Calculated properties

An N atom (in C6H18N3Zr; bonded to 2 C and Zr) of the adsorbed product of the step O-H* + Zr(NMe2)4 → O-Zr(NMe2)3* + HNMe2 on hydroxylated monoclinic HfO2(-111), with 2.3 terminal OH and 2.3 bridging OH per nm² (coverage 0.76 per nm²) was studied in r2SCAN+rVV10 (remark: the product may have lower forms), where its shortest N–C bond length equals 1.44 angstrom, its d_max(N–C) equals 1.46 angstrom, its interatomic distance between bonded N and Zr atoms equals 2.08 angstrom and its Δz above the uppermost heavy atom of the adsorbate-free surface equals 2.9 angstrom.